Computed values

| Formula | System | Method | Remark | Defect-induced band shift in cation layer 1 with respect to the Fermi level [eV] | Defect-induced band shift in cation layer 2 with respect to the Fermi level [eV] | Defect-induced band shift in cation layer 3 with respect to the Fermi level [eV] | Defect-induced band shift in cation layer 4 with respect to the Fermi level [eV] | Defect-induced band shift in cation layer 5 with respect to the Fermi level [eV] | Defect-induced band shift in cation layer 6 with respect to the Fermi level [eV] |
|---|---|---|---|---|---|---|---|---|---|
| wurtzite Al0.67Sc0.33N(0001) film sandwiched between two Pt(111) electrodes under short-circuit boundary conditions | 8 cation planes thick, ordered alloy with zigzag chains of the rarer cation, fcc Pt strained to fit the film, abrupt single-domain model, polarized from bottom to top, with one added H atom in the layer of cation plane 6 from the bottom, one per 55 Å², neutral cell, planes counted from the interface that the polarization points away from | r²SCAN+rVV10 | not checked against measurements | -0.13 | -0.27 | -0.45 | -0.59 | -0.67 | -0.88 |
| short-circuited TiN(111)/wz-Al0.67Sc0.33N(0001)/TiN(111) heterostructure with each electrode terminated by its Ti plane | 8 cation planes thick, ordered alloy with zigzag chains of the rarer cation, rock-salt TiN strained to fit the film, abrupt single-domain model, polarized from bottom to top, with one N vacancy in the layer of cation plane 6 from the bottom, one per 55 Å², neutral cell, planes counted from the interface that the polarization points away from | r²SCAN+rVV10 | not checked against measurements; the electrode is strained by up to 5.6% | -0.06 | -0.23 | -0.41 | -0.60 | -0.78 | -0.96 |